Computed values

* F-43m CdSe(111)A on top of R-3m Bi2Se3(0001): r2SCAN+rVV10 with HSE06 band edges valence offset (film less substrate) 0.56 eV
* I-42d CdSiAs2(110) on Fm-3m YN(100): r2SCAN+rVV10 with HSE06 band edges valence offset (film less substrate) 0.59 eV, conduction offset (film less substrate) 0.98 eV